Task: estimate the r²SCAN+rVV10 result for Rb4Bi4O11F (I4/mmm).
Answer: degree of current spin polarization (negative when minority-spin dominated) 0.00 %, square root of the Fermi-surface average of v_F² 10.20 10⁵ m/s, smallest principal plasma frequency 2.79 eV, resistivity–MFP product 56.7 10⁻¹⁶ Ω m², best-axis ρλ product 54.0 10⁻¹⁶ Ω m² and worst-axis ρλ product 63.0 10⁻¹⁶ Ω m²